With PET-OMat-S (machine-learned potential), we obtain for InBP$_{2}$ (P3m1, no. 156) (remark: without LO-TO splitting) a highest Γ-point phonon frequency of 679 cm⁻¹. With PET-MAD-S 1.6 (machine-learned potential), we obtain for WMoSi4 (Cmme) (remark: without LO-TO splitting) a highest Γ-point phonon frequency of 442 cm⁻¹. Calculations on HfVO$_{4}$ (P2$_{1}$/c, no. 14) with PBEsol (remark: without LO-TO splitting) yield a highest Γ-point phonon frequency of 761 cm⁻¹. Calculations on PtCu$_{4}$ (R-3m, no. 166) with PET-OMat-S (machine-learned potential) (remark: without LO-TO splitting) yield a highest Γ-point phonon frequency of 246 cm⁻¹. With MACE-MPA-0 (machine-learned potential), we obtain for Cs$_{2}$AgCuO$_{2}$ (C2/m, no. 12) (remark: without LO-TO splitting) a highest Γ-point phonon frequency of 572 cm⁻¹. With PET-OMat-S (machine-learned potential), we obtain for Na2CdSnSe4 (C2/m) (remark: without LO-TO splitting) a highest Γ-point phonon frequency of 195 cm⁻¹. With PBE, we obtain for TlBiSSe (C2/m, no. 12) (remark: without LO-TO splitting) a highest Γ-point phonon frequency of 217 cm⁻¹. With PET-OMat-S (machine-learned potential), we obtain for Co$_{2}$InSb (P2$_{1}$, no. 4) (remark: without LO-TO splitting) a highest Γ-point phonon frequency of 228 cm⁻¹. Calculations on TaSiC$_{2}$ (P6$_{3}$mc, no. 186) with MACE-MPA-0 (machine-learned potential) (remark: without LO-TO splitting) yield a highest Γ-point phonon frequency of 621 cm⁻¹. With PBE, we obtain for GaAl$_{3}$N$_{3}$P (P3m1, no. 156) (remark: without LO-TO splitting) a highest Γ-point phonon frequency of 717 cm⁻¹. With Stillinger-Weber (force field), we obtain for Cd$_{2}$HgS$_{2}$Te (P3m1, no. 156) (remark: without LO-TO splitting) a highest Γ-point phonon frequency of 351 cm⁻¹. With EAM (force field), we obtain for PtPb4 (Ccce) (remark: doubtful: it relaxed to a cell whose proportions differ from the given one's by over 8%; without LO-TO splitting) a highest Γ-point phonon frequency of 97 cm⁻¹. With MACE-MPA-0+D3(BJ) (machine-learned potential), we obtain for HfPtS$_{4}$ (P2/m, no. 10) (remark: without LO-TO splitting) a highest Γ-point phonon frequency of 340 cm⁻¹. With LDA, we obtain for RhCuF8 (Imm2) (remark: without LO-TO splitting) a highest Γ-point phonon frequency of 695 cm⁻¹. Calculations on HfTi$_{2}$N$_{3}$ (I4/mmm, no. 139) with PET-OMAD-S (machine-learned potential) (remark: without LO-TO splitting) yield a highest Γ-point phonon frequency of 599 cm⁻¹. Calculations on Mn2PdNi (P4/mmm) with PET-OMat-S (machine-learned potential) (remark: without LO-TO splitting) yield a highest Γ-point phonon frequency of 232 cm⁻¹. Calculations on ordered Ta$_{0.5}$Nb$_{0.5}$Ru (P4/mmm, no. 123) with PET-MAD-S 1.6 (machine-learned potential) (remark: without LO-TO splitting) yield a highest Γ-point phonon frequency of 193 cm⁻¹. Calculations on ordered TlCl$_{0.5}$Br$_{0.5}$ (R-3m, no. 166) with PET-MAD-S 1.6 (machine-learned potential) (remark: without LO-TO splitting) yield a highest Γ-point phonon frequency of 121 cm⁻¹. Calculations on VSnH (P-6m2, no. 187) with PBEsol (remark: without LO-TO splitting) yield a highest Γ-point phonon frequency of 1173 cm⁻¹. Calculations on Ge$_{2}$BiSbTe$_{5}$ (Cm, no. 8) with PET-OMat-S (machine-learned potential) (remark: without LO-TO splitting) yield a highest Γ-point phonon frequency of 166 cm⁻¹. Calculations on TiMoP2 (Imm2) with SevenNet-l3i5 (machine-learned potential) (remark: without LO-TO splitting) yield a highest Γ-point phonon frequency of 375 cm⁻¹. With PBEsol, we obtain for NbMoN$_{2}$ (P-6m2, no. 187) (remark: without LO-TO splitting) a highest Γ-point phonon frequency of 643 cm⁻¹. Calculations on Pb$_{6}$S$_{5}$Se (P-3m1, no. 164) with PBEsol (remark: without LO-TO splitting) yield a highest Γ-point phonon frequency of 230 cm⁻¹. With PET-OMat-S (machine-learned potential), we obtain for LuCoMnSi2 (I-4m2) (remark: without LO-TO splitting) a highest Γ-point phonon frequency of 406 cm⁻¹.